First-principles data

We ran rev-vdW-DF2 on AlMe3 adsorbed on Co(0001), with a full layer of H in fcc hollows (not dissociated, surface concentration 1.19E14 cm-2) (remark: not checked against measurements; counts from the monomer, though the vapour can be largely dimers) and found that its adsorbate binding energy E_b (more negative = stronger binding) is -0.50 eV.
When the etch step *RhF + *F → RhF2(g) (the Rh is an adatom, and takes F from the terrace) on Rh(111) at a terrace loading of 1.0 F/nm² (0.99 nm² surface cell) is calculated with r²SCAN+rVV10 (remark: r2SCAN+rVV10's magnetism here may be an artefact), the ΔE_ZPE for the activation barrier is -0.01 eV.
We ran a collision-limit estimate on r²SCAN-D4//PBE0-D3(BJ) on the gas-phase reaction Ba(dmamp)2 → Ba(dmamp) + dmamp (dmamp: 1-dimethylamino-2-methyl-2-propoxo) (remark: not checked against measurements) and found that its log10(k∞,max/s⁻¹) at 200 °C is -21.4, its log10(k∞,max/s⁻¹) at 300 °C is -13.9 and its log10(k∞,max/s⁻¹) at 400 °C is -8.6.
We ran harmonic transition-state theory on rev-vdW-DF2 on the reaction C2* → 2 C* on Ni-terminated δ-Ni2Si(100) (axes b < a < c) (remark: this method missed its lab check on barriers; the surface itself rearranges) and found that its log10 of the rate constant of the forward reaction in s⁻¹ at 200 °C is -10.2, its log10 of the rate constant of the forward reaction in s⁻¹ at 300 °C is -6.2, its log10 of the rate constant of the forward reaction in s⁻¹ at 400 °C is -3.3 and its log10 of the site-normalized backward rate constant in s⁻¹ at unit coverages, 300 °C is 3.5.
When NH2⁺ formation by elimination of neutral TaCl4 from gas-phase TaCl4(NH2)⁺ is calculated with ωB97M-V//ωB97X-D3(BJ) (remark: not checked against measurements), the dissociation energy at 0 K is 5.16 eV.
When a Sn atom (in Cl2Sn; bonded to 2 Cl, and to Si of the surface) of reacted SnCl4 (split into Cl2Sn (on Ni and Si) and 2 × Cl (on Si)) on pristine NiSi(010) in the Pnma setting with b as the smallest lattice parameter (surface concentration Γ = 0.89 nm⁻²) is calculated with r²SCAN+rVV10 (remark: the thin slab distorts; the surface is metastable, as it has a lower form; other products may be lower), the shortest Sn–Cl bond is 2.60 Å, the d_max(Sn–Cl) is 2.68 Å, the Sn–Si bond length to the surface is 2.68 Å and the z − z(top heavy atom of the adsorbate-free surface) is 2.7 Å.
When an isolated system of one neutral titanium atom and one neutral xenon atom (lowest electronic state found, head-on collision, vs. center-of-mass energy) is calculated with scalar-relativistic MP2 (remark: not checked against measurements; less sure, as one determinant describes the pair poorly), the minimum interatomic separation R_min in a collision at 3 eV is 2.180 Å and the minimum interatomic separation R_min in a collision at 10 eV is 1.809 Å.
When the gas-phase dissociative ionization e⁻ + SiI(NMe2) → Si(NMe2)⁺ + I + 2 e⁻ is calculated with PBE0-D3(BJ)//ωB97X-D3(BJ) (remark: not checked against measurements), the thermodynamic threshold (T = 0 K) is 9.57 eV.
We ran transition-state theory on rev-vdW-DF2//r²SCAN+rVV10 on the reaction O-H* + HfCl4 → O-HfCl3* + HCl at a full inhibitor layer of acetic acid (bound by AcOH + OH* → C2H3O2* + H2O; 3.9 per nm²), less one molecule per cell, on a-Ta2O5 with a surface OH coverage of 4.7 per nm² (1.27 nm² periodic slab, gas held at 10 Pa) (remark: not checked against measurements; one patch of a glass that a learned potential made; the slab has a lower form; with estimated vibrations) and found that its activation energy for reaction out of the adsorbed state from the Arrhenius equation at 250 °C is 0.43 eV, its log10 of the forward rate constant from the adsorbed state (s⁻¹) at 250 °C is 9.0 and its log10 γ (γ = reaction probability per collision) at 250 °C is 0.0.
We ran LC-ωPBE-D3(BJ)/SMD//B3LYP-D4 on the aqueous oxidation of the Ge-Si bond of Ge(SiH3)(OH)2-SiH3 (a cluster model of SiGe) by HO2⁻ (3 further explicit waters, etchant at 1 mol/L, an alternative to the lowest path found, multistep oxidation) (remark: this method missed its lab check; ωB97M-V's barriers for Ge and SiGe are far above those from measured etch rates) and found that its activation free energy at 25 °C (largest rise from the reactants or any earlier minimum) is 60.2 kJ/mol.
When an In atom (bonded to 4 O; 3.55 Å from the defect) at interstitial H (charge -1; as H on metal; nearest metals In at 1.8 Å, In at 2.0 Å, In at 2.4 Å, In at 3.2 Å and In at 3.6 Å) in amorphous In-Ga-Zn oxide (In:Ga:Zn = 4:1:1) is calculated with LAK on r²SCAN geometries (remark: such values missed their lab check, which had only other elements; a learned potential made the glass; the structure isn't a minimum in HSE06; usually not the lowest form at this charge; includes a lasting rearrangement of the glass), the ¹¹⁵In quadrupole coupling C_Q (eQV_zz/h) is -259 MHz.
When a substitutional H on an O site in amorphous gallium zinc oxide (Ga/Zn = 1/2) (site-averaged value) is calculated with DD-PBE0 + transition-state theory with r²SCAN prefactors (remark: a learned potential made the glass; not checked against measurements), the log10 k_hop(100 °C) in s⁻¹, minimum-E_a H migration between metal cations, defect charge +1 is -11.7, the log10 k_hop(250 °C) in s⁻¹, minimum-E_a H migration between metal cations, defect charge +1 is -4.5 and the log10 k_hop(400 °C) in s⁻¹, minimum-E_a H migration between metal cations, defect charge +1 is -0.5.
When a regular As-As bond near the Al2O3/As-terminated In0.5Ga0.5As(001) interface (1.2 Å into the In0.5Ga0.5As from interface 2, the lower As-terminated (001) face of In0.5Ga0.5As against Al2O3, total charge 0, reaction: As-As + H2O → As-OH + H-As) is calculated with r²SCAN+rVV10 (remark: one path at one site in one model; an end point may not be fully relaxed; a doubtful saddle; no saddle lies above both ends; more than one step, with one saddle converged; not checked against measurements), the activation energy for the reverse reaction, E_a,r is 0.00 eV.
We ran B2GP-PLYP-D3(BJ)//ωB97X-D3(BJ) on the gas-phase ion-pair formation e⁻ + MoO2Cl(OiPr) → MoO2(OiPr)⁺ + Cl⁻ + e⁻ (remark: not checked against measurements) and found that its thermodynamic threshold (T = 0 K) is 9.04 eV.
We ran PBEsol on HSE06 geometries on the model's 7 O atoms bonded to one In, one Si and one Zn in the amorphous SiO2 in a stack of model 2 of an amorphous SiO2 film on amorphous InGaZnO4 (remark: atoms' shifts narrowly missed their lab check; one small model of the interface; includes this model's interface dipole) and found that its average initial-state oxygen 1s core-level binding energy shift with respect to the mean line position within the amorphous InGaZnO4 is -0.01 eV, its minimum initial-state O 1s core-level shift relative to the mean line inside the amorphous InGaZnO4 is -0.50 eV and its maximum initial-state O 1s core-level shift relative to the mean line inside the amorphous InGaZnO4 is 0.41 eV.
We ran rev-vdW-DF2 on CHCO* → CHC* + O* on Mo(321) (remark: not checked against measurements) and found that its Δ_rE for separately adsorbed species is -1.64 eV.
When the reaction [C4H9S]* + MoCl5 → Cl* + [C4H9S]MoCl4 at a full inhibitor layer of butanethiol (bound by BuSH + OH* → C4H9S* + H2O; 2.7 per nm²) on a-TiO2 with a surface OH coverage of 4.1 per nm² (1.46 nm² supercell) is calculated with HSE06-D3(BJ)//r²SCAN+rVV10 (remark: not checked against measurements; one patch of a glass that a learned potential made; the separated products may be too high), the overall reaction energy, separated reactants to separated products is -0.46 eV.
When an H atom (of a hydroxyl; nearest O at 0.980 and 1.85 Å; its O has Zn at 2.06 Å (which has 4 O), In at 2.23 Å (6 O), In at 2.31 Å (6 O)) at interstitial H (charge +1; as a hydroxyl; nearest metals In at 2.6 Å, Zn at 2.6 Å, In at 2.7 Å, In at 3.1 Å and In at 3.2 Å) in amorphous InZnO_x (In/Zn = 2/1) is calculated with HSE06 on r²SCAN geometries (remark: such values missed their lab check, which had only other elements; a learned potential made the glass; includes a lasting rearrangement of the glass), the C_Q(²H) is 0.250 MHz and the electric-field-gradient (EFG) asymmetry η is 0.01.
We ran HSE06 on O vacancy in amorphous Al2O3 stack with Pt(111) electrodes (N = 9.9×10¹³ cm⁻², a-Al2O3 site coordinated to 4 Al, 5.6 Å from the electrode's outermost plane at interface 1) (remark: one site in one model; the defect moves or rebonds away from this site; only metastable here; run without spin) and found that its formal charge state of the defect at the electrode's E_F is 2 e, its Bader electrons gained by the electrode from the defect is 1.07 and its shortest Al···Al distance across the vacancy site is 2.90 Å.
We ran ωB97M-V//ωB97X-D3(BJ) on gaseous Co(allyl) (name: (allyl)cobalt) (remark: not checked against measurements) and found that its EA (vertical) is 0.58 eV.
We ran HSE06 + Boltzmann transport with a constant relaxation time on NiLaSb [P63/mmc, no. 194] (at the r2SCAN equilibrium geometry) (remark: the same calculation in r2SCAN missed its lab check on Hall coefficients for a constant mean free path; the mean Hall coefficient's sign depends on the scattering that is assumed; so anisotropic that a polycrystal's value can lie far from the mean) and found that its ordinary R_H (B ∥ a, B → 0, 295 K) is 24.8 ×10⁻¹⁰ m³/C, its low-field ordinary Hall coefficient R_H at 295 K for B ∥ c is 29.9 ×10⁻¹⁰ m³/C and its 295 K ordinary Hall coeff. (low field, avg. over directions, − for electrons, + for holes) is 26.5 ×10⁻¹⁰ m³/C.
We ran r²SCAN+rVV10 on r²SCAN geometries on silver interstitial in amorphous hydrogenated silicon, 10 at.% hydrogen (charge state q = 0, lowest-energy site per supercell, averaged over supercells) (remark: not checked against measurements; a learned potential made the glass; charge or spin leaves the guest in some cells; the glass settled further in some cells) and found that its dissolution energy relative to bulk Ag is 0.48 eV and its dissolution energy with respect to a free Ag atom is -2.69 eV.
When the reaction Si-CH3 + NH3 → Si-NH2 + CH4 of one molecule with one Si-CH3 bond in porous organosilica glass (SiCOH) with Me/Si = 2/3 (simulation cell: Si27C18O45H54) (search over bonds of this kind, lowest result) is calculated with rev-vdW-DF2 on r²SCAN+rVV10 geometries (remark: barely checked against measurements; the glass is a bond-switching model; probably about 0.2 eV too low, to judge by coupled cluster on molecules), the transition state energy E_TS (referenced to the free gas and pristine glass) is 1.89 eV.
When zinc-blende InP [F-43m, no. 216] (RTA solution of the Boltzmann transport equation at 300 K) is calculated with HSE06 (partly with r²SCAN force constants) + Boltzmann transport (3- and 4-phonon and isotope scattering), the frequency below which phonons carry 10% of the heat is 0.51 THz, the frequency below which phonons carry 50% of the heat is 1.5 THz and the frequency below which phonons carry 90% of the heat is 2.9 THz.